GGA-PBEsol run on Co₂NiCu intermetallic (space group Pmm2, orthorhombic), platinum at the copper position, 12.5% Pt finished: density of electronic states g(E) within roughly 0.4 eV on either side of the Fermi level = 1.079 states/eV per atom, spin polarisation in the vicinity of the Fermi level = -68.54 %, net spin magnetization integrated over the cell = 32.27 μB, max. atomic spin moment ms = 1.754 μB
optB86b-vdW run on 1T-titanium disulfide, neutral copper in an interstitial position, 27-atom cell (remark: doubtful) finished: density of electronic states g(E) within roughly 0.4 eV on either side of the Fermi level = 0.275 states/eV per atom
rev-vdW-DF2 run on MoTaS₃Se (space group P3m1, trigonal), antimony at the sulfur position (site 1 of 3), 1 in 12 finished: substitutional energy = 2.49 eV
PBE+D3(BJ) run on HfSSe (space group P3̄m1, trigonal), 2D sheet, 3 layers finished: energy of cleavage = 0.45 J/m2